With r2SCAN+rVV10, we obtain for the (010) facet of ThZrTiO6 in Cm (7.8 Å slab) a theoretical band-gap energy of 3.75 eV.
Calculations on the (100) surface of La2NiGaSi2 in Imm2 (6.2 Å film) with HSE (remark: doubtful: it includes the strain energy of another functional's geometry) yield a surface energy γ of 1.42 J/m2.
With r²SCAN, we obtain for the (100) facet of Pd7GaAs2 in I4/mmm (3.9 Å slab) a theoretical band-gap energy of 0.00 eV.
With r2SCAN+D3(BJ)-ATM, we obtain for Ge substituting for Ga (site 1 of 2) in GaAl3As4 in Cm (1 in 4) an energy of substitution of 1.71 eV.